formula, space group, system, functional, result
Mo2O3, R-3c, -, PBEsol+DMFT, largest lasting moment of a d shell in the paramagnet 0.000 μB; largest instantaneous moment of a d shell 1.626 μB; mass enhancement of the quasiparticles 1.138
C54 TiSi2, Fddd, "Li substituting for Ti, 25% Li", PBEsol+DMFT, largest lasting moment of a d shell in the paramagnet 0.080 μB; largest instantaneous moment of a d shell 1.647 μB
Ti2AgAl3, R-3m, "Si substituting for Al, 1 in 12", PBEsol+DMFT, largest lasting moment of a d shell in the paramagnet 0.410 μB; largest instantaneous moment of a d shell 1.700 μB
MnCrIr₆, "P6̄m2, No. 187", -, PBEsol+DMFT, largest lasting moment of a d shell in the paramagnet 1.767 μB; largest instantaneous moment of a d shell 2.667 μB; mass enhancement of the quasiparticles 1.872
Na2CoSnO4, P2/m, -, PBEsol+DMFT, largest lasting moment of a d shell in the paramagnet 2.881 μB; largest instantaneous moment of a d shell 2.903 μB
Zr₂Co₂Al, "P4/mbm, No. 127", -, PBEsol+DMFT, largest lasting moment of a d shell in the paramagnet 0.205 μB; largest instantaneous moment of a d shell 1.428 μB
VCo₈, "I4/mmm, No. 139", "Va_Co (q = 0) center (next to 11 Co and 1 V), cell size N_atoms = 27", PBEsol+DMFT, largest lasting moment of a d shell in the paramagnet 0.757 μB; largest instantaneous moment of a d shell 1.917 μB
Ca2RuH6, Fm-3m, -, PBEsol+DMFT, largest lasting moment of a d shell in the paramagnet 0.014 μB; largest instantaneous moment of a d shell 1.193 μB